Simulation summary

4H-SiC (P63mc), vanadium (V, which isn't a vacancy) on Si's site next to interstitial H, on the quasi-cubic site of Si, net spin 1 μB at charge -1 and 2 μB at charge -2; DD-r2SCAN (remark: such values missed their lab check); relaxation energy in charge state -1, from the equilibrium geometry of charge state -2 0.36 eV; Huang–Rhys factor on the q = -1 potential energy surface, starting from the q = -2 structure 4.1; effective phonon energy at charge -1, -1/-2 configuration coordinate 79 meV; relaxation energy in charge state -2, from the equilibrium geometry of charge state -1 0.36 eV; Huang–Rhys factor on the q = -2 potential energy surface, starting from the q = -1 structure 4.2; effective phonon energy at charge -2, -1/-2 configuration coordinate 77 meV
cubic GaP, Pt-on-Ga substitution, net spin 0 μB at charge -1 and 1 μB at charge -2; HISS (remark: the spin is unsure; a lower electronic state was found; such values missed their lab check); relaxation energy in charge state -1, from the equilibrium geometry of charge state -2 0.35 eV; Huang–Rhys factor on the q = -1 potential energy surface, starting from the q = -2 structure 23; effective phonon energy at charge -1, -1/-2 configuration coordinate 14 meV; relaxation energy in charge state -2, from the equilibrium geometry of charge state -1 0.24 eV; Huang–Rhys factor on the q = -2 potential energy surface, starting from the q = -1 structure 19; effective phonon energy at charge -2, -1/-2 configuration coordinate 12 meV
alpha-Al2O3 (R-3c), C on O's site next to a vacancy of O, net spin 1 μB at charge -1 and 0 μB at charge -2, in a metastable form at charge -2; DD-r2SCAN (remark: such values missed their lab check); relaxation energy in charge state -1, from the equilibrium geometry of charge state -2 1.32 eV; Huang–Rhys factor on the q = -1 potential energy surface, starting from the q = -2 structure 24; effective phonon energy at charge -1, -1/-2 configuration coordinate 47 meV; relaxation energy in charge state -2, from the equilibrium geometry of charge state -1 1.50 eV; Huang–Rhys factor on the q = -2 potential energy surface, starting from the q = -1 structure 28; effective phonon energy at charge -2, -1/-2 configuration coordinate 46 meV
β-Si₃N₄, complex formed by a H interstitial defect and a vacant N site, on the N site with 3 Si neighbours at a mean 1.74 Å, net spin 1 μB at charge -1 and 0 μB at charge -2, in a metastable form at charge -1; HISS (remark: one charge is never the lowest (negative U); such values missed their lab check); relaxation energy in charge state -1, from the equilibrium geometry of charge state -2 1.08 eV; Huang–Rhys factor on the q = -1 potential energy surface, starting from the q = -2 structure 21; effective phonon energy at charge -1, -1/-2 configuration coordinate 46 meV; relaxation energy in charge state -2, from the equilibrium geometry of charge state -1 1.14 eV; Huang–Rhys factor on the q = -2 potential energy surface, starting from the q = -1 structure 19; effective phonon energy at charge -2, -1/-2 configuration coordinate 53 meV
MgO (Fm3̄m, no. 225), Zr-on-Mg substitution, net spin 1 μB at charge +1 and 2 μB at charge 0; HSE06 (remark: such values missed their lab check); relaxation energy in charge state +1, from the equilibrium geometry of charge state 0 1.25 eV; Huang–Rhys factor on the q = +1 potential energy surface, starting from the q = 0 structure 16; effective phonon energy at charge +1, +1/0 configuration coordinate 76 meV; effective phonon energy at charge 0, +1/0 configuration coordinate 75 meV; PL FWHM (0 K, hole capture, initial charge 0) 0.74 eV
monoclinic HfO₂, complex formed by a Ta-on-Hf substitution and a Ba-on-Hf substitution, net spin 0 μB at charge +1 and 1 μB at charge 0; HSE06 (remark: one charge is never the lowest (negative U); from an extrapolated curve; such values missed their lab check); relaxation energy in charge state +1, from the equilibrium geometry of charge state 0 2.49 eV; Huang–Rhys factor on the q = +1 potential energy surface, starting from the q = 0 structure 52
c-BN, H interstitial defect, net spin 0 μB at charge +1 and 1 μB at charge 0; HSE06 (remark: such values missed their lab check); relaxation energy in charge state +1, from the equilibrium geometry of charge state 0 0.76 eV; Huang–Rhys factor on the q = +1 potential energy surface, starting from the q = 0 structure 7.6; effective phonon energy at charge +1, +1/0 configuration coordinate 92 meV; relaxation energy in charge state 0, from the equilibrium geometry of charge state +1 0.98 eV; Huang–Rhys factor on the q = 0 potential energy surface, starting from the q = +1 structure 8.4; effective phonon energy at charge 0, +1/0 configuration coordinate 111 meV
Si₂N₂O (Cmc2₁, no. 36), Bi-on-Si substitution, net spin 0 μB at charge -1 and 1 μB at charge -2; DD-r2SCAN (remark: it has rearranged away from the named sites; one charge is never the lowest (negative U); such values missed their lab check); relaxation energy in charge state -1, from the equilibrium geometry of charge state -2 1.35 eV; Huang–Rhys factor on the q = -1 potential energy surface, starting from the q = -2 structure 62; effective phonon energy at charge -1, -1/-2 configuration coordinate 18 meV; relaxation energy in charge state -2, from the equilibrium geometry of charge state -1 1.36 eV; Huang–Rhys factor on the q = -2 potential energy surface, starting from the q = -1 structure 84; effective phonon energy at charge -2, -1/-2 configuration coordinate 14 meV
2H-WS2 (P63/mmc), vacancy of W, net spin 1 μB at charge -1 and 2 μB at charge -2; HSE06 (remark: the spin is unsure; an unsure charge correction; such values missed their lab check); relaxation energy in charge state -1, from the equilibrium geometry of charge state -2 0.06 eV; Huang–Rhys factor on the q = -1 potential energy surface, starting from the q = -2 structure 3.2; effective phonon energy at charge -1, -1/-2 configuration coordinate 20 meV; relaxation energy in charge state -2, from the equilibrium geometry of charge state -1 0.06 eV; Huang–Rhys factor on the q = -2 potential energy surface, starting from the q = -1 structure 3.1; effective phonon energy at charge -2, -1/-2 configuration coordinate 18 meV
beta-Ga2O3 (C2/m), Ca on Ga's site next to a vacancy of Ga, on the Ga site with 4 O neighbours at a mean 1.84 Å and the Ga site with 6 O neighbours at a mean 2.00 Å, net spin 2 μB at charge 0 and 1 μB at charge -1; HSE06 (remark: the same atoms are lower as another defect; such values missed their lab check); relaxation energy in charge state 0, from the equilibrium geometry of charge state -1 1.12 eV; Huang–Rhys factor on the q = 0 potential energy surface, starting from the q = -1 structure 30; effective phonon energy at charge 0, 0/-1 configuration coordinate 31 meV; relaxation energy in charge state -1, from the equilibrium geometry of charge state 0 1.32 eV; Huang–Rhys factor on the q = -1 potential energy surface, starting from the q = 0 structure 33; effective phonon energy at charge -1, 0/-1 configuration coordinate 35 meV
InGaZnO₄ (P2/m, no. 10), complex formed by a H interstitial defect and a vacant In site, with its cations ordered, on the In site with 6 O neighbours at a mean 2.19 Å, net spin 1 μB at charge -1 and 0 μB at charge -2; r²SCAN (remark: from an extrapolated curve; such values missed their lab check); relaxation energy in charge state -1, from the equilibrium geometry of charge state -2 0.43 eV; Huang–Rhys factor on the q = -1 potential energy surface, starting from the q = -2 structure 11
wurtzite AlN (P63mc), Sr on Al's site, net spin 1 μB at charge 0 and 0 μB at charge -1; r²SCAN (remark: such values missed their lab check); relaxation energy in charge state 0, from the equilibrium geometry of charge state -1 0.47 eV; Huang–Rhys factor on the q = 0 potential energy surface, starting from the q = -1 structure 12; effective phonon energy at charge 0, 0/-1 configuration coordinate 27 meV; relaxation energy in charge state -1, from the equilibrium geometry of charge state 0 0.72 eV; Huang–Rhys factor on the q = -1 potential energy surface, starting from the q = 0 structure 18; effective phonon energy at charge -1, 0/-1 configuration coordinate 31 meV
HfZrO₄ (Pc, no. 7), complex formed by a vacant O site and a vacant O site, on the O site with 2 Hf + 1 Zr neighbours at a mean 2.11 Å and the O site with 2 Hf + 2 Zr neighbours at a mean 2.19 Å, net spin 1 μB at charge +3 and 0 μB at charge +2, in a metastable form at charge +3; r²SCAN (remark: one charge is never the lowest (negative U); the pair isn't bound at some charges; such values missed their lab check); relaxation energy in charge state +3, from the equilibrium geometry of charge state +2 0.93 eV; Huang–Rhys factor on the q = +3 potential energy surface, starting from the q = +2 structure 27; effective phonon energy at charge +3, +3/+2 configuration coordinate 27 meV; relaxation energy in charge state +2, from the equilibrium geometry of charge state +3 0.89 eV; Huang–Rhys factor on the q = +2 potential energy surface, starting from the q = +3 structure 25; effective phonon energy at charge +2, +3/+2 configuration coordinate 28 meV
diamond cubic Si (Fd3̄m, no. 227), complex formed by interstitial Si and Zn on a lattice site, net spin 1 μB at charge +1 and 0 μB at charge 0; r²SCAN (remark: it has rearranged away from the named sites; such values missed their lab check); relaxation energy in charge state +1, from the equilibrium geometry of charge state 0 0.01 eV; Huang–Rhys factor on the q = +1 potential energy surface, starting from the q = 0 structure 0.27; effective phonon energy at charge +1, +1/0 configuration coordinate 35 meV; relaxation energy in charge state 0, from the equilibrium geometry of charge state +1 0.01 eV; Huang–Rhys factor on the q = 0 potential energy surface, starting from the q = +1 structure 0.27; effective phonon energy at charge 0, +1/0 configuration coordinate 34 meV
monoclinic ZrO₂, N-on-O substitution, on the O site with 3 Zr neighbours at a mean 2.09 Å, net spin 1 μB at charge +4 and 0 μB at charge +3, in a metastable form at charge +4; r²SCAN (remark: it has rearranged away from the named sites; one charge is never the lowest (negative U); the spin is unsure; from an extrapolated curve; such values missed their lab check); relaxation energy in charge state +4, from the equilibrium geometry of charge state +3 1.18 eV; Huang–Rhys factor on the q = +4 potential energy surface, starting from the q = +3 structure 24
diamond-cubic Ge (Fd3̄m, no. 227), complex formed by C on a lattice site and C on a lattice site, net spin 0 μB at charge -2 and 1 μB at charge -3, in a metastable form at charge -2; DD-r2SCAN (remark: a lower electronic state was found; the pair isn't bound at some charges; such values missed their lab check); relaxation energy in charge state -2, from the equilibrium geometry of charge state -3 0.11 eV; Huang–Rhys factor on the q = -2 potential energy surface, starting from the q = -3 structure 6.5; effective phonon energy at charge -2, -2/-3 configuration coordinate 16 meV; relaxation energy in charge state -3, from the equilibrium geometry of charge state -2 0.13 eV; Huang–Rhys factor on the q = -3 potential energy surface, starting from the q = -2 structure 7.3; effective phonon energy at charge -3, -2/-3 configuration coordinate 18 meV